DFT results

| compound | space group | case | method | result | measured |
|---|---|---|---|---|---|
| Pt2SnTe3 | P-3m1 | - | r2SCAN+rVV10 | K0 61 GPa | - |
| orthorhombic ferrous telluride | Cmme | - | r2SCAN+rVV10 | formation energy -0.10 eV atom⁻¹ | - |
| cubic InAc2Te(211) surface | Fm-3m | - | DFT-r2SCAN | surface energy σ 0.41 J/m^2 | - |
| monoclinic Al3W2Ge(110) surface | C2 | - | DFT-r2SCAN | surface energy σ 1.97 J/m^2 | - |
| Fe4Co3Si3 | R3m | neutral Fe vacancy, Fe-rich | DFT-r2SCAN | formation energy E_f 0.82 eV | - |
| monoclinic InCs6As3 | P21/m | - | DFT-r2SCAN | formation energy -0.57 eV atom⁻¹ | - |
| HfTi7N8 | Fm-3m | - | DFT-r2SCAN | modulus of rigidity (G) 194 GPa; Young's modulus of elasticity 477 GPa | - |
| Bi2Ti4O11 | C2/m | - | DFT-HSE06 | calculated band gap 3.57 eV | Bi2Ti4O11 (monoclinic, C2/c): optical gap 3.24 eV (powder, UV-Vis diffuse reflectance) |